Simulation summary

Crystal	System	Theory	Remark	Result
GeS₂ glass	one H2O molecule, saddle-point configuration at one amorphous cell's bottleneck, nearest atom 2.58 Å from the bottleneck center in the gas-free matrix, minimum penetrant–matrix distance H–S 2.44 Å	r2SCAN+rVV10	a learned potential made the glass; what the saddle joins is unconfirmed; the barrier is only a lower bound for its path; one of the path's saddles is unconfirmed, so the barrier may be too low; a lower path may be missing	7th highest guest harmonic frequency in the frozen-host approximation 160 cm⁻¹; 8th highest guest harmonic frequency in the frozen-host approximation 120 cm⁻¹
amorphous SiO₂ containing one OH for every six silicon atoms (simulated as Si₃₆O₇₅H₆)	one NO molecule, at one cell's bottleneck, in a ring of 6 Si and 6 O atoms, centred 1.96 Å from the nearest atom of the undisturbed glass, closest contact N to O 2.40 Å, at the transition state	r2SCAN+rVV10	the glass is a bond-switching model; the search can miss sites where the gas takes an electron or reacts	highest harmonic vibrational wavenumber of the guest in the rigid glass 1940 cm⁻¹; 2nd highest harmonic frequency of the guest (host atoms fixed) 310 cm⁻¹; 3rd highest guest harmonic frequency in the frozen-host approximation 300 cm⁻¹; 4th highest guest harmonic frequency in the frozen-host approximation 250 cm⁻¹; 5th highest guest harmonic frequency in the frozen-host approximation 210 cm⁻¹
MgSiO₃ glass	one N2 molecule, solute at rest in its lowest-energy site in one amorphous cell, centred 2.58 Å from the nearest atom of the solute-free host, minimum solute–host separation r(N–Mg) = 2.44 Å	r2SCAN+rVV10	a learned potential made the glass	highest harmonic vibrational wavenumber of the guest in the rigid glass 2490 cm⁻¹; 2nd highest harmonic frequency of the guest (host atoms fixed) 290 cm⁻¹; 3rd highest guest harmonic frequency in the frozen-host approximation 210 cm⁻¹; 4th highest guest harmonic frequency in the frozen-host approximation 180 cm⁻¹; 5th highest guest harmonic frequency in the frozen-host approximation 110 cm⁻¹; 6th highest guest harmonic frequency in the frozen-host approximation 80 cm⁻¹
amorphous Sc2O3	one H2 molecule, at one cell's bottleneck, in a ring of 4 Sc and 4 O atoms, centred 1.71 Å from the nearest atom of the undisturbed glass, closest contact H to O 1.76 Å, at the transition state	r2SCAN+rVV10	a learned potential made the glass; for the intact gas, which may also react with the glass	highest harmonic vibrational wavenumber of the guest in the rigid glass 4010 cm⁻¹; 2nd highest harmonic frequency of the guest (host atoms fixed) 1190 cm⁻¹; 3rd highest guest harmonic frequency in the frozen-host approximation 1120 cm⁻¹; 4th highest guest harmonic frequency in the frozen-host approximation 890 cm⁻¹; 5th highest guest harmonic frequency in the frozen-host approximation 700 cm⁻¹
amorphous GeSe2	one triplet O2 molecule, at one cell's lowest site, centred 3.39 Å from the nearest atom of the undisturbed glass, closest contact O to Se 3.38 Å, at rest	r2SCAN+rVV10	a learned potential made the glass; the search can miss sites where the gas takes an electron or reacts	highest harmonic vibrational wavenumber of the guest in the rigid glass 1610 cm⁻¹; 2nd highest harmonic frequency of the guest (host atoms fixed) 90 cm⁻¹; 3rd highest guest harmonic frequency in the frozen-host approximation 80 cm⁻¹; 4th highest guest harmonic frequency in the frozen-host approximation 70 cm⁻¹; 5th highest guest harmonic frequency in the frozen-host approximation 40 cm⁻¹; 6th highest guest harmonic frequency in the frozen-host approximation 40 cm⁻¹
normal-density SiO₂ continuous random network generated by bond switching	one HCl molecule, at one cell's bottleneck, in a ring of 7 Si and 7 O atoms, centred 2.27 Å from the nearest atom of the undisturbed glass, closest contact H to O 1.92 Å, at the transition state	r2SCAN+rVV10	the glass is a bond-switching model; the top is approximate, as no saddle converged	highest harmonic vibrational wavenumber of the guest in the rigid glass 2840 cm⁻¹; 2nd highest harmonic frequency of the guest (host atoms fixed) 480 cm⁻¹; 3rd highest guest harmonic frequency in the frozen-host approximation 430 cm⁻¹; 4th highest guest harmonic frequency in the frozen-host approximation 250 cm⁻¹; 5th highest guest harmonic frequency in the frozen-host approximation 210 cm⁻¹
amorphous SiO_x network with stoichiometry x = 1.5 (represented by Si₄₄O₆₆)	one Ar atom, solute at rest in its lowest-energy site in one amorphous cell, centred 3.08 Å from the nearest atom of the solute-free host, minimum solute–host separation r(Ar–O) = 3.14 Å	r2SCAN+rVV10	the glass is a bond-switching model	highest harmonic vibrational wavenumber of the guest in the rigid glass 90 cm⁻¹; 2nd highest harmonic frequency of the guest (host atoms fixed) 70 cm⁻¹; 3rd highest guest harmonic frequency in the frozen-host approximation 60 cm⁻¹
GeO₂ glass	one NH3 molecule, saddle-point configuration at one amorphous cell's bottleneck, nearest atom 2.81 Å from the bottleneck center in the gas-free matrix, minimum penetrant–matrix distance H–O 2.24 Å	r2SCAN+rVV10	a learned potential made the glass; one of the path's saddles is unconfirmed, so the barrier may be too low; a lower path may be missing	7th highest guest harmonic frequency in the frozen-host approximation 260 cm⁻¹; 8th highest guest harmonic frequency in the frozen-host approximation 220 cm⁻¹; 9th highest guest harmonic frequency in the frozen-host approximation 170 cm⁻¹; 10th highest guest harmonic frequency in the frozen-host approximation 120 cm⁻¹